Calculated properties

aqueous oxidation of the Si-H bond of Si(SiH₃)F₂-H (a cluster model of silicon) by peracetic acid with HF, 3 additional explicit water molecules, 1 M preassociated etchant, stepwise oxidation | ωB97M-V/C-PCM//B3LYP-D4 (remark: this method missed its lab check; the change with temperature is unreliable) | log10(k_Eyring/s⁻¹) per bond at 80 °C with 1 mol/L pre-associated etchant -1.6
4H-carborundum, oxygen interstitial paired with a native carbon interstitial (Oᵢ–Cᵢ), spin-polarized, total moment 1 μB at charge state +1 and 0 μB at charge state 0 | HISS (remark: this method missed its lab check) | trap level Et − Ev (+1/0) 2.38 eV | trap depth Ec − Et (+1/0) 1.30 eV
amorphous phase of In-Ga-Zn-O with 1:1:2 cation stoichiometry, O atom (bonded to 1 Ga and 2 Zn; 2.89 Å from the defect) at an O vacancy (charge +2; the missing O was bonded to 2 Ga and 1 Zn; nearest metals Zn at 2.6 Å, Ga at 2.9 Å, Ga at 3.0 Å, Zn at 3.1 Å and Zn at 3.2 Å) | DFT (r2SCAN) (remark: such values missed their lab check; a learned potential made the glass; includes a lasting rearrangement of the glass; the sign means little, as η is near 1) | oxygen-17 quadrupolar coupling C_Q 5.27 MHz | asymmetry ηQ of the quadrupole coupling tensor 0.91
gas-phase proton-transfer reaction NiCl₂ + CH₃CH₂OH → Ni(CH₃CH₂O)Cl + HCl | collision-limit rate theory on PBE0-D3(BJ)//ωB97X-D3(BJ) (remark: the same calculation in ωB97M-V missed its lab check on rates; no saddle was found, and the real rate may be far lower) | common logarithm of an upper bound on the second-order rate coefficient in cm³ molecule⁻¹ s⁻¹ at 100 °C in the infinite-pressure limit -16.5 | common logarithm of an upper bound on the second-order rate coefficient in cm³ molecule⁻¹ s⁻¹ at 200 °C in the infinite-pressure limit -14.9 | common logarithm of an upper bound on the second-order rate coefficient in cm³ molecule⁻¹ s⁻¹ at 300 °C in the infinite-pressure limit -13.9 | common logarithm of an upper bound on the second-order rate coefficient in cm³ molecule⁻¹ s⁻¹ at 400 °C in the infinite-pressure limit -13.2
amorphous phase of In-Ga-Zn-O with 3:2:1 cation stoichiometry, O atom (neighbours Ga at 1.92 Å (which has 4 O), In at 2.27 Å (6 O), Zn at 2.28 Å (5 O), In at 2.33 Å (6 O), In at 2.51 Å (6 O)), defect-free, melt-quenched sample 5, broadened by 1 eV, energy scale aligned to the experimental peak of ZnO | LAK with a full core hole on r2SCAN geometries (remark: such values missed their lab check; a learned potential made the glass) | E_onset (O K-edge, σ = 0.25 Mb) 531.74 eV | centroid energy of the O K-edge absorption spectrum between 528 and 548 eV 538.20 eV | 1st peak energy in O K-XANES (of 4 peaks) 533.2 eV | O K-edge NEXAFS peak energy (2nd peak out of 4) 535.4 eV | O K-edge absorption peak energy (3rd of 4 peaks) 537.7 eV | O K-edge XAS peak position (4th of 4 peaks) 542.0 eV
zincblende gallium monoarsenide, substitutional tin impurity at the gallium site paired with a substitutional oxygen impurity at the arsenic site (Sn(Ga)–O(As)), most stable configuration of each charge state | hybrid DFT (HSE06) | change in defect formation energy at -1.5% volumetric strain under hydrostatic deformation, charge state 0 -81 meV | change in defect formation energy at +1.5% volumetric strain under hydrostatic deformation, charge state 0 75 meV | change in defect formation energy at -2% biaxial strain in the (001) plane, most favorable orientation, charge state 0 -177 meV | change in defect formation energy at +2% biaxial strain in the (001) plane, most favorable orientation, charge state 0 86 meV | change in defect formation energy at -1% strain under uniaxial stress along [110] for charge state 0, most favorable orientation -84 meV | change in defect formation energy at +1% strain under uniaxial stress along [110] for charge state 0, most favorable orientation -29 meV
amorphous InGaO_x (In/Ga = 1/2), O atom (neighbours Ga at 1.86 Å (which has 4 O), Ga at 1.87 Å (3 O), In at 2.27 Å (6 O); 2.2 Å from the defect) at an O vacancy (charge 0; the missing O was bonded to 1 In and 2 Ga; nearest metals Ga at 1.2 Å, In at 2.2 Å, Ga at 2.6 Å, Ga at 2.8 Å and Ga at 3.5 Å) | DFT (r2SCAN) (remark: such values missed their lab check; a learned potential made the glass) | oxygen-17 quadrupolar coupling C_Q 5.93 MHz | asymmetry ηQ of the quadrupole coupling tensor 0.34
wurtzite GaN (space group P63mc), Cd on Ga's site next to Sc on Ga's site, charge 0, spin 1/2, about Cs symmetry, nucleus: Ga with 4 N at 1.94 to 1.95 Å, 4.37 Å from the atom with the most spin, mean of 2 alike | r2SCAN on HSE06 geometries (remark: the isotropic part lacks core polarization; in a test radical the isotropic part was over 25% off the all-electron value) | gallium-69 contact hyperfine constant -14.3 MHz | ⁶⁹Ga anisotropic hyperfine parameter b (A∥ = a + 2b) 0.74 MHz
monoclinic hafnium(IV) oxide (space group P2₁/c), substitutional tantalum impurity at the hafnium site paired with a substitutional silicon impurity at the hafnium site (Ta(Hf)–Si(Hf)), charge 0, spin 1/2, about C1 symmetry, nucleus: Hf with 7 O at 2.04 to 2.24 Å, 3.46 Å from the atom with the most spin | hybrid DFT (HSE06) | spin density integrated over the atom's Voronoi cell 0.010 electrons | p contribution to the site's PAW-sphere spin magnetisation 0.001 electrons | d-projected spin magnetization within the atom's PAW sphere 0.010 electrons
V_O near an interface of ZrO₂/SiO₂/Si(001), 0.8 Å inside a-SiO₂, from interface 3, the second interface of SiO₂ with ZrO₂, site with 1 Si + 2 Zr neighbours | HISS (remark: one site in one model; shallow levels aren't counted; a nearby site is lower; a lower state of another sort isn't counted) | stable charge state q for EF = EV (Si) 2 e | q(EF = EC), Si 0.00 e
ZnMgSe₂ (space group P-4m2), substitutional calcium impurity at the magnesium site (Ca(Mg)), alloy with ordered site occupancies | r2SCAN+rVV10 | Bader charge of the Ca atom in charge state 0 1.48 e
AlN(0001) with 75% of the surface Al atoms terminated by OH and 25% by H₂O, after adsorption of 6.0 HF/nm², 1.00 nm² supercell | r2SCAN+rVV10 (remark: a rebuilt layer, which a real surface needn't reach; the polar slab has an unscreened field; the starting surface has a lower form) | mean net atomic charge (Bader) before modification, surface N that gains 1 added H neighbors -2.49 e | mean QTAIM (Bader) atomic charge of surface N in the modified surface, 1 added H attached -2.07 e | mean d(N–Al) of intact back bonds, pre-modification, surface N receiving 1 added H 1.883 angstrom | mean N–Al back-bond length after modification, intact back bonds of surface N bonded to 1 added H 1.882 angstrom